Simulation summary

Ir adatom on Pt(111) | r2SCAN+rVV10 | distance to the nearest Pt atom (at the easiest hop's saddle): 2.43 Å | height above the clean surface's outermost atom (at the easiest hop's saddle): 1.75 Å | Bader charge (at the easiest hop's saddle): 0.14 e | magnitude of its Hirshfeld spin moment (at the easiest hop's saddle): 1.60 μB